* SnGaNb₆ (Amm2): r²SCAN Nb 4d projected DOS at the Fermi level (states/eV per Nb atom) 0.61, Ga 4s projected DOS at the Fermi level (states/eV per Ga atom) 0.021, Ga 4p projected DOS at the Fermi level (states/eV per Ga atom) 0.26, Sn 5s projected DOS at the Fermi level (states/eV per Sn atom) 0.015, Sn 5p projected DOS at the Fermi level (states/eV per Sn atom) 0.18